Calculated properties

| compound | symmetry | theory | lattice constant a [Å] | lattice constant b [Å] | lattice constant c [Å] |
|---|---|---|---|---|---|
| Ca2Pt3CuAs4 | C222 | r2SCAN meta-GGA | 6.068 | 6.092 | 10.24 |